Compound & Symmetry & System & Method & Remark & Result \\
\hline
Al$_2$GaYN$_4$ & C2/m & +1% uniaxial strain along [100], other dimensions held & GGA-PBEsol & - & hole effective mass m$_h$* harmonically averaged over directions 0.454 mₑ; strain-induced change in total energy 1.367 meV per atom; uniaxial normal stress (compression negative) 4.494 GPa \\
Sc$_5$BN$_6$ & P3m1 & - & GGA-PBEsol & - & E$_{form}$ -1.46 eV/atom \\
MgZnO2 & R-3m & +2.4% biaxial strain in the (0001) plane, other dimensions held & rigid-ion Morse (force field) & - & lowest optical phonon frequency at Γ (imaginary shown as negative) 166.6 cm⁻¹ \\
AlIn$_2$As$_2$Sb & P3m1 & - & GGA-PBEsol & - & cell volume per atom 28.4 Å³/atom \\
MgCu2CoO4 & Pm & - & SevenNet-l3i5 (machine-learned potential) & - & isotropic shear modulus μ (Hill approximation) 18.34 GPa; Hill-averaged Young's modulus 51.46 GPa; frequency of the highest optical mode at Γ in the computed cell 504.9 cm⁻¹; ν (Hill average) 0.403; longitudinal wave velocity of the polycrystalline aggregate 4.865 km/s; transverse wave speed c$_T$ in a polycrystalline solid 1.963 km/s \\
Sn$_2$Cu$_3$Ag$_3$ & Pmm2 & - & PET-OMat-S (machine-learned potential) & - & E$_{form}$ 0.05 eV/atom \\
anti-K2NiF4-type Ca$_4$As$_2$O & - & - & GGA-PBEsol & - & lowest optical phonon frequency at Γ (imaginary shown as negative) 103.8 cm⁻¹ \\
beta-HCrO$_2$ & Pmn2$_1$ & - & r²SCAN & not the ground state; doubtful & energy difference ΔE with respect to the Cmcm phase -38.15 meV per atom \\